Simulation summary

compound, symmetry, system, functional, remark, thermopower at 300 K for a doping level of 1e+18 cm⁻³ [μV K⁻¹], thermopower at 300 K for a doping level of 1e+19 cm⁻³ [μV K⁻¹], thermopower at 300 K for a doping level of 1e+20 cm⁻³ [μV K⁻¹], thermopower at 300 K for a doping level of 1e+21 cm⁻³ [μV K⁻¹]
La3(TeO6)(BO3), No. 173, mobile holes (h⁺), HSE06 + SOC, "The holes are so heavy that they may hop rather than move in bands, which the calculation assumes", 781, 583, 384, 190
cristobalite-type boron arsenate, No. 82, mobile electrons, HSE06 + SOC, -, -435, -242, -85, -21